Computed values

Al adatom at a close-packed Ir(100) step by RPBE → adsorption energy difference between the foot of the step and the terrace (step minus terrace, negative if the step is favored) -0.194 eV
the reaction HCOOH* → COOH* + H* on Rh(211) precovered with 9.4 CO per nm², 1.07 nm² cell by harmonic transition-state theory on r2SCAN+rVV10//rev-vdW-DF2 (remark: the same calculation in rev-vdW-DF2 missed its lab check on clean surfaces' barriers; the layer rearranges into a higher form than its reference, and a lower one may exist; the barrier may be too high, as the path starts above the reactants' lowest state; the slab's lower magnetic state isn't used) → log10 of the reverse reaction rate per site in s⁻¹ at unit coverages and 300 °C 5.0
h-BN (space group P63/mmc), C on B's site next to Mg on B's site, at the measured lattice, charge +1, spin 1/2, about C1 symmetry, nucleus: B with 3 N at 1.42 to 1.44 Å, 1.42 Å from the atom with the most spin by HSE06 → ¹¹B quadrupolar coupling constant CQ 3.75 MHz, η_EFG 0.14, N↑ − N↓ in the atom's Voronoi cell -0.001 electrons, Ns↑ − Ns↓ in the atom's PAW sphere -0.003 electrons, p-projected spin magnetization within the atom's PAW sphere -0.006 electrons
Cu occupying the Si site at the Σ9 (221)[1-10] symmetric tilt grain boundary of fluorite-type CoSi2, on the most open Si site of the GB, 1 solute/1.27 nm² by r2SCAN (remark: not checked against measurements) → energy of the segregated solute minus that of the solute on a substitutional site in bulk CoSi2 -0.61 eV
gas-phase ligand exchange between MoHCl4 and SiH4 to form MoH2Cl3 and SiH3Cl by PBE0-D3(BJ)//ωB97X-D3(BJ) (ωB97X-V for some structures) (remark: not checked against measurements) → activation enthalpy at 298 K relative to the separated reactants on the doublet surface 32.8 kJ/mol
TiN(111)/Hf0.5Zr0.5O2 (orthorhombic)/TiN(111) + 5.6 O/nm², N atom (bonded to 6 Ti at 2.05 to 2.14 Å; 3.0 Å from the defect's centre; 1.1 Å into the electrode from the electrode's outer plane that the polarization points towards) at C on N's site (1.1 Å into the electrode from the electrode's outer plane that the polarization points towards) in a stack by r2SCAN (remark: one small model of the interface; the oxide has a head-to-head domain wall) → topological (Bader) charge of N in the ground state -1.86 e
polar o-phase (Pca21) ZrO2 (100) film with 6 layers of metal ions and vacuum on both sides, P ∥ c, bare 1×2 slab cell, 1 Mg-for-Zr substitution(s) and 1 O vacancy per 51 Å², dopants mid-film by LDA on r2SCAN+rVV10 geometries (remark: not checked against measurements; the doped film is only metastable; includes a rearrangement of a face) → E_sol(Mg), rock-salt MgO consumed, monoclinic ZrO2 released 1.485 eV per Mg, abs. change in face-to-face E_vac offset (doped vs. undoped) 0.14 eV
amorphous Si2N2O terminated with 1.7 NH2, 3.4 OH and 3.4 NH groups per nm², etch step (*NH)(*O)SiF2 + HCl(g) → (*O)SiClF2···*NH2 (HCl adding across the Si-N back bond; once the site has reacted with 1 HF), Si site with initial bond lengths Si–F 1.58 and 1.60 Å, Si–O 1.62 Å, Si–N 1.68 Å, 1.18 nm² cell by HSE06-D3(BJ)//r2SCAN+rVV10 (remark: not checked against measurements; a proton is already shared or passed in the adsorbed state; one patch of a glass that a learned potential made; one site of one small amorphous model; the surface is metastable, as it has a lower form) → energy of adsorption before reaction (negative = favourable) -0.94 eV